First-principles data

Cd3SSeTe (Cc, monoclinic), (0 1 0) surface plane, 7.5 Å film / DFT-HSE06 / surface energy γ 0.26 J m⁻²
Rh3SiY2 (P63/mmc, hexagonal), (10-10) surface plane, 9.5 Å film / DFT-r2SCAN / surface energy γ 1.74 J m⁻²
Co2Ge2Y (I4/mmm, tetragonal), (1 0 0) surface plane, 3.9 Å film / DFT-HSE06 (remark: doubtful: it includes the strain energy of another functional's geometry) / surface energy γ 1.90 J m⁻²
SbZnZr4 (P4/mcc, tetragonal), (1 0 1) surface plane, 6.5 Å film / DFT-r2SCAN / surface energy γ 1.55 J m⁻²
RhSnTe (P21/c), (010) surface, 9.9 Å film / DFT-r2SCAN / surface energy γ 1.06 J m⁻²
C2HfN2Nb3 (Cm, monoclinic), (0 1 0) surface plane, 6.1 Å film / optB88-vdW (remark: doubtful: it includes the strain energy of another functional's geometry) / surface energy γ 3.12 J m⁻²
RuZn3 (I4/mmm, tetragonal), (1 0 0) surface plane, 7.4 Å film / PET-MAD-S 1.6 (machine-learned potential) / surface energy γ 1.75 J m⁻²
Ba2Sr3Pd (Immm), (100) surface, 4.4 Å film / DFT-PBEsol / surface energy γ 0.51 J m⁻²
Hg4Se2Te3Zn (R3m, rhombohedral), (11-20) surface plane, 6.6 Å film / r²SCAN+rVV10 (remark: doubtful: it includes the strain energy of another functional's geometry) / surface energy γ 0.26 J m⁻²
AuBaScTe3 (P21/m, monoclinic), (0 1 0) surface plane, 13.0 Å film / HSEsol (remark: doubtful: it includes the strain energy of another functional's geometry) / surface energy γ 0.49 J m⁻²
La2MgO4 (Cmce, orthorhombic), (1 1 0) surface plane, 7.5 Å film / DFT-PBEsol / surface energy γ 1.30 J m⁻²
ScRhPtIn (I-4m2), (100) surface, 10.7 Å film / DFT-PBEsol / surface energy γ 1.65 J m⁻²